At the ωB97M-V//ωB97X-D3(BJ) level, the Cl⁻ + MoBr2 dissociation channel of isolated MoClBr2⁻ (remark: not checked against measurements) shows a dissociation energy at 0 K of 3.00 eV.
At the ωB97M-V//ωB97X-D3(BJ) level, the gas-phase dissociation SnCl3(OiPr)⁺ → SnCl3 + OiPr⁺ (rearranged) (remark: not checked against measurements; the ion is at best metastable) shows a dissociation energy at 0 K of -0.92 eV.
According to ωB97M-V//ωB97X-D3(BJ), the gas-phase dissociation SeO2Br⁺ (rearranged) → SeO2⁺ + Br (remark: not checked against measurements) has a dissociation energy at 0 K of 2.72 eV.
At the ωB97M-V//ωB97X-D3(BJ) level, the gas-phase dissociation MoCl4(PMe3)2⁻ → MoCl3(PMe3)2 + Cl⁻ (remark: not checked against measurements) shows a dissociation energy at 0 K of 2.46 eV.
At the ωB97M-V//ωB97X-D3(BJ) level, the SiF2(OH)⁻ + F dissociation channel of isolated SiF3(OH)⁻ (remark: not checked against measurements; the ion is at best metastable) shows a dissociation energy at 0 K of 4.22 eV.
At the ωB97M-V//ωB97X-D3(BJ) level, the gas-phase dissociation ZrCp(NH2)⁻ → Zr(NH2)⁻ + Cp (remark: not checked against measurements; a ground state's spin is unsure) shows a dissociation energy at 0 K of 4.41 eV.
According to ωB97M-V//ωB97X-D3(BJ), the gas-phase dissociation GaF3(C2H4)⁻ (rearranged) → GaF2(C2H4) + F⁻ (remark: not checked against measurements) has a dissociation energy at 0 K of 3.75 eV.
According to ωB97M-V//ωB97X-D3(BJ), cleavage of free AlFCl⁺ into AlCl and F with the charge retained on the F fragment (remark: not checked against measurements) has a dissociation energy at 0 K of 13.75 eV.
At the ωB97M-V//ωB97X-D3(BJ) level, the F⁻ + IF6 dissociation channel of isolated IF7⁻ (remark: not checked against measurements; unsure, as CCSD(T) disagrees) shows a dissociation energy at 0 K of 3.01 eV.
At the ωB97M-V//ωB97X-D3(BJ) level, the gas-phase dissociation CF3CH2CHF2⁺ → CF3CH2 + CHF2⁺ (parent molecule: 1,1,1,3,3-pentafluoropropane) (remark: not checked against measurements; the ion is at best metastable) shows a dissociation energy at 0 K of 0.69 eV.
At the ωB97M-V//ωB97X-D3(BJ) level, S⁻ formation from gas-phase NS⁻ by N atom loss (remark: not checked against measurements) shows a dissociation energy at 0 K of 4.00 eV.
At the ωB97M-V//ωB97X-D3(BJ) level, the gas-phase dissociation Hacnac⁻ → CH3NHC(CH)CH3 + CH3CO⁻ (parent molecule: 4-methylamino-3-penten-2-one) (remark: not checked against measurements; more diffuse functions might bind the anion more; the ion is at best metastable; a dipole-bound anion wouldn't show in this basis) shows a dissociation energy at 0 K of 3.79 eV.
According to ωB97M-V//ωB97X-D3(BJ), the BH⁻ + I dissociation channel of isolated BHI⁻ (remark: not checked against measurements) has a dissociation energy at 0 K of 3.76 eV.
At the ωB97M-V//ωB97X-D3(BJ) level, the gas-phase dissociation α-terpinene⁺ → C9H13 (SMILES C[CH]C1=CC=C(C)CC1) + CH3⁺ (parent molecule: 1-isopropyl-4-methyl-1,3-cyclohexadiene) (remark: not checked against measurements) shows a dissociation energy at 0 K of 5.34 eV.
According to ωB97M-V//ωB97X-D3(BJ), the gas-phase dissociation Sn(iPr)(NMe2)2⁻ → Sn(iPr)(NMe2) + NMe2⁻ (remark: not checked against measurements) has a dissociation energy at 0 K of 2.66 eV.
According to ωB97M-V//ωB97X-D3(BJ), the reaction Ru(C2H4)(CO)2⁺(g) → Ru(C2H4)(CO)⁺(g) + CO(g) (remark: not checked against measurements; unsure, as CCSD(T) disagrees) has a dissociation energy at 0 K of 1.57 eV.
At the ωB97M-V//ωB97X-D3(BJ) level, the gas-phase dissociation GaCl2(dmae)⁺ → GaCl(dmae)⁺ + Cl (dmae: 2-dimethylaminoethoxo) (remark: not checked against measurements) shows a dissociation energy at 0 K of 1.60 eV.
According to ωB97M-V//ωB97X-D3(BJ), the gas-phase dissociation GeMeBr3⁺ → GeBr3 + CH3⁺ (remark: not checked against measurements) has a dissociation energy at 0 K of 3.00 eV.
At the ωB97M-V//ωB97X-D3(BJ) level, the gas-phase dissociation C(OH)2⁻ (in loosely held pieces) → C(OH) + OH⁻ (remark: not checked against measurements) shows a dissociation energy at 0 K of 4.41 eV.
According to ωB97M-V//ωB97X-D3(BJ), the La(OH) + OH⁺ product channel in the gas-phase dissociation of La(OH)2⁺ (remark: not checked against measurements) has a dissociation energy at 0 K of 13.24 eV.
According to ωB97M-V//ωB97X-D3(BJ), cleavage of free H2NCH2CH2NH2⁺ into NH2CHCH2NH2 and H with the charge retained on the H fragment (parent molecule: ethylenediamine) (remark: not checked against measurements) has a dissociation energy at 0 K of 9.24 eV.
At the ωB97M-V//ωB97X-D3(BJ) level, cleavage of free GeCl2Br2⁺ into GeCl2Br and Br with the charge retained on the Br fragment (remark: not checked against measurements) shows a dissociation energy at 0 K of 4.26 eV.
According to ωB97M-V//ωB97X-D3(BJ), the gas-phase dissociation MoF5Cl⁻ → MoF4Cl + F⁻ (remark: not checked against measurements) has a dissociation energy at 0 K of 4.41 eV.
At the ωB97M-V//ωB97X-D3(BJ) level, the Br⁻ + PdO dissociation channel of isolated PdOBr⁻ (remark: not checked against measurements) shows a dissociation energy at 0 K of 2.39 eV.
According to ωB97M-V//ωB97X-D3(BJ), the reaction MoCl4(NH2)⁺(g) → MoCl4⁺(g) + NH2(g) (remark: not checked against measurements) has a dissociation energy at 0 K of 1.81 eV.
At the ωB97M-V//ωB97X-D3(BJ) level, the gas-phase dissociation ZrS⁻ → Zr⁻ + S (remark: not checked against measurements; an atom's spin-orbit lowering may be too small) shows a dissociation energy at 0 K of 6.57 eV.
According to ωB97M-V//ωB97X-D3(BJ), the unimolecular gas-phase decomposition of the rearranged CoH2 monocation to CoH⁺ + H (remark: not checked against measurements) has a dissociation energy at 0 K of 3.10 eV.
At the ωB97M-V//ωB97X-D3(BJ) level, the gas-phase dissociation SiH2(PMe3)⁻ (in loosely held pieces) → SiH(PMe3) + H⁻ (remark: not checked against measurements; the ion is at best metastable; a dipole-bound anion wouldn't show in this basis) shows a dissociation energy at 0 K of 2.13 eV.
At the ωB97M-V//ωB97X-D3(BJ) level, cleavage of free GaHCl2⁺ into GaHCl and Cl with the charge retained on the Cl fragment (remark: not checked against measurements) shows a dissociation energy at 0 K of 6.40 eV.
According to ωB97M-V//ωB97X-D3(BJ), cleavage of free AcOH⁺ into CH2C(O)OH and H with the charge retained on the H fragment (parent molecule: acetic acid) (remark: not checked against measurements) has a dissociation energy at 0 K of 7.19 eV.
At the ωB97M-V//ωB97X-D3(BJ) level, the SiClI⁻ + F dissociation channel of isolated SiFClI⁻ (remark: not checked against measurements) shows a dissociation energy at 0 K of 6.22 eV.
According to ωB97M-V//ωB97X-D3(BJ), Cl loss from ZrCl4(AsH3)⁺ to give ZrCl3(AsH3)⁺ in the gas phase (remark: not checked against measurements) has a dissociation energy at 0 K of 1.66 eV.